Computed values

formula	symmetry	case	method	remark	computed bandgap [eV]
ZrNiSi₂	#63	(001) surface, 5.7 Å thin film	HSE	-	0.0
V₅Si	#65	(010) surface, 12.2 Å thin film	HSE12s	-	0.0
Sn3SiGe2N8	Cm	-	HLE16	-	1.0
Ta₅Nb₃N₁₂	#6	-	HSE	-	0.0
Sc₂NiAl	-	(110) surface slab, thickness ~9 Å, In replacing the outermost Al atoms	HSE	-	0.0
NaLa₂TlSe₂S₂	#10	-	HSE	-	2.1
Ba₂Pt₆SiAs	#166	-	r²SCAN	-	0.0
CdI2-type VBr₂	-	nanosheet, number of layers: 2	HSE06+D3	not the ground state	3.9
Y2Se3	C2/c	-	GW (G0W0@PBE)	-	2.2
InGa₂Se₃	#12	-	PBEsol0	-	2.4
CaRu₂C₂	#139	(100) surface, 7.5 Å thin film	r2SCAN+SOC	-	0.0
Mn₂AgAl₃	#123	(110) surface, 7.8 Å thin film	r²SCAN	-	0.0